scalar-relativistic r2SCAN run on isolated Re⁰–Os⁰ atom pair, lowest electronic state found finished: highest occupied orbital energy (1.6 Å apart) = -4.00 eV, highest occupied orbital energy (1.8 Å apart) = -4.30 eV, highest occupied orbital energy (2 Å apart) = -4.52 eV
scalar-relativistic r2SCAN run on isolated Lu⁰–Ta⁰ atom pair, lowest electronic state found finished: highest occupied orbital energy (0.9 Å apart) = -4.91 eV, highest occupied orbital energy (1 Å apart) = -4.43 eV, highest occupied orbital energy (1.1 Å apart) = -4.27 eV, highest occupied orbital energy (1.2 Å apart) = -3.85 eV, highest occupied orbital energy (1.3 Å apart) = -3.22 eV, highest occupied orbital energy (1.4 Å apart) = -3.35 eV